Calculated properties

| Compound | Space group | System | Functional | Remark | Result |
|---|---|---|---|---|---|
| Li3LuAs2 | P-3m1 | - | r²SCAN | - | theoretical smallest direct gap 1.68 eV |
| Ca2IrSb2 | C2/m | 121Sb Mössbauer spectrum | r2SCAN+rVV10 | - | site-averaged isomer shift δ_IS (rel. to InSb) 1.09 mm/s |
| Y6CuTe2 | P-62m | - | r2SCAN+rVV10 | - | Y 4d PDOS at E_F (states/eV/Y atom) 0.97; Cu 3d PDOS at E_F (states/eV/Cu atom) 0.13; Te 5s PDOS at E_F (states/eV/Te atom) 0.010; Te 5p PDOS at E_F (states/eV/Te atom) 0.071 |
| YHf2ZrN4 | Imma | - | r²SCAN | - | ħω_p 6.15 eV; root-mean-square Fermi velocity 8.30 ×10⁵ m/s; ρλ 11.4 ×10⁻¹⁶ Ω m²; minimum unscreened plasma frequency 5.80 eV; maximum plasma frequency 6.64 eV; best-axis ρλ 10.1 ×10⁻¹⁶ Ω m² |
| GaVO3 | P63/mmc | - | r2SCAN+U | elastically unstable | elastic tensor component C11 248 GPa; elastic tensor component C12 255 GPa; elastic tensor component C13 167 GPa; elastic tensor component C33 281 GPa; elastic tensor component C44 100 GPa |
| Cu7Ag | Cmmm | - | r²SCAN | - | L* 85; redness (a*) 1; b* coordinate in CIELAB colour space 9; chroma (C*_ab) 9 |
| YNb2Pd9 | I4/mmm | - | r²SCAN | - | nearest-neighbour Nb–Pd distance 2.72 Å; NN Pd–Pd separation 2.76 Å; nearest-neighbour Y–Pd distance 2.81 Å |
| BaPd2Zn2 | I4/mmm | - | r²SCAN | - | V_zz at the Ba nucleus 0.33 ×10²¹ V/m²; EFG asymmetry parameter η at the Ba site 0.00; magnitude of C_Q(Ba) 1.86 MHz; highest NQR transition frequency for Ba 0.931 MHz; V_zz at the Pd nucleus -5.69 ×10²¹ V/m²; EFG asymmetry parameter η at the Pd site 0.00 |